CoNiCu2 (R-3m), (11-20) surface, 4.9 Å film / GGA-PBEsol / mean nearest-neighbour distance: 2.374 Å / slab thickness d between the centres of the outermost atoms: 3.658 Å / minimum interatomic distance: 2.301 Å
Hg₄SSeTe₂ (P-4m2, no. 115) / GGA-PBEsol / average volume per atom: 31 Å^3/atom
Cs₂SbOF₅ (I4mm, no. 107), K_Cs, sublattice concentration 1/8 / HSE / substitution energy: 0.2 eV
W₂Al₃Ge (Amm2, no. 38) / r2SCAN+SOC (remark: doubtful: the cell and its end members may not have kept one structure) / ΔE_mix vs. I4/mmm WGe₂ and I4/mmm WAl₂: -28.55 meV per atom